Computed values

Co3MnTi2 (Cmmm, no. 65)
functional: r2SCAN
interband contribution to ε2 at 0.5 eV: 26
interband contribution to ε2 at 0.75 eV: 21
interband contribution to ε2 at 1 eV: 18
interband contribution to ε2 at 1.25 eV: 15
interband contribution to ε2 at 1.5 eV: 19
interband contribution to ε2 at 2 eV: 22

Y2CeRb3O6 (C2/m, no. 12)
functional: r2SCAN+U
magnetisation μ0M: 0.055 T

Ga3CuBa2 (Pmm2, no. 25)
functional: r2SCAN
net spin moment: 0.11 Bohr magnetons per atom

CoGaCr2O6 (R3)
functional: r2SCAN+U
mean atomic volume: 9.4 Å³ per atom

Sc4SiCSb (Cmcm, no. 63)
functional: r2SCAN
G: 56.1 GPa
modulus of elasticity: 140 GPa
lateral contraction ratio ν: 0.25
ρ_calc: 4.08 g cm⁻³
bulk modulus of elasticity: 91.7 GPa
universal anisotropy factor AU: 0.78

MgY2GeC (P4/mmm, no. 123)
functional: r2SCAN
g(EF): 0.083 per eV per atom

C12N2Br2F8 (P21/c)
functional: r2SCAN+rVV10
formation energy from the elements: -0.50 eV/atom

Na4NiP2O7F2 (Imma, no. 74)
functional: r2SCAN+U
principal EFG component Vzz at the Ni site: 0.29 ×10²¹ V/m²
(Vxx − Vyy)/Vzz at the Ni site: 0.22
modulus of the nickel nuclear quadrupole coupling e²Qq/h: 1.14 MHz
frequency of the uppermost Ni NQR line: 0.575 MHz
principal EFG component Vzz at the P site: 6.47 ×10²¹ V/m²
(Vxx − Vyy)/Vzz at the P site: 0.26

MoCa3N4 (Pnma, no. 62)
functional: r2SCAN
effective mass of electrons: 0.89 m_e

CuRb3Br5 (Ibam, no. 72)
functional: r2SCAN+rVV10
net spin moment: 0.11 Bohr magnetons per atom

Mn2Ca2P2N (C2/m, no. 12)
functional: r2SCAN
mean Mn spin magnetic moment including the spin polarization it induces: 3.38 μ_B

UIn2KCl8 (P2/m, no. 10)
functional: r2SCAN+rVV10
net spin moment: 0.08 Bohr magnetons per atom

CrCoTe6 (R-3, no. 148)
functional: r2SCAN
net spin moment: 0.00 Bohr magnetons per atom

Sn4SbTe5 (I4/m, no. 87)
functional: r2SCAN+rVV10
interband contribution to ε2 at 3 eV: 11
interband contribution to ε2 at 5 eV: 1.8

HgBaK2Sb2 (Pmc2_1, no. 26)
functional: HSE06
computed Eg: 0.31 eV

maricite FeNaPO4
functional: r2SCAN+U
computed smallest direct gap: 3.46 eV

In5Rh2Y (Immm, no. 71)
functional: r2SCAN
real part of the dielectric function at 633 nm: -0.56
optical dielectric constant (imaginary part, 633 nm): 22

K4NpO10S2Cl (P2/c, no. 13)
functional: r2SCAN
spacing between the uppermost valence band and the next one of like spin: 0.00 eV
absolute VBM↑–VBM↓ separation: 1.57 eV

Al2Sr2BaSb4 (C2/m, no. 12)
functional: r2SCAN+rVV10
opaque-surface solar absorptance α_sol: 61 %
luminous transmittance of a 10 nm thick film: 37 %
spectral width of the indefinite-permittivity range: 0.00 eV
mean ε2 over 800–2500 nm (interband only, no Drude term): 4.3

W2AgLuO8 (C2/m, no. 12)
functional: r2SCAN
shortest W–O bond length: 1.77 angstrom
shortest Lu–O bond length: 2.25 angstrom
shortest Ag–O bond length: 2.31 angstrom

ZrPd9Te2 (P4/mmm)
functional: HSE06
computed Eg: 0.00 eV

VInSe2 (Cm, no. 8)
functional: r2SCAN+rVV10
in-plane me*: 1.3 m_e
electron density-of-states effective mass: 1.4 m_e
effective conduction band density of states (300 K): 4.1e+19 cm⁻³
ΔE to next CB (same spin): 0.21 eV
energy separation to the opposite-spin conduction band minimum: 0.31 eV
mh*: 0.99 m_e

BiY6P2Te3 (C2/m, no. 12)
functional: r2SCAN+rVV10
mean ε2 over 800–2500 nm (interband only, no Drude term): 14

Ga2CoHf (I4mm, no. 107)
functional: r2SCAN
stiffness coefficient c11: 235 GPa
stiffness coefficient c12: 105 GPa
stiffness coefficient c13: 115 GPa
stiffness coefficient c33: 251 GPa
stiffness coefficient c44: 103 GPa
stiffness coefficient c66: 84.0 GPa